Ge(100)-(2×1), with one Br on each dimer atom, etch step (*Ge)2(*GeBr)GeBr + HBr(g) → (*Ge)2GeBr2 + *GeHBr (HBr breaking the Ge-Ge dimer bond), 1.28 nm² cell
functional: r2SCAN+rVV10
d(Ge–Br) of the new bond in the product: 2.33 Å
d(Ge–H) of the new bond in the product: 1.56 Å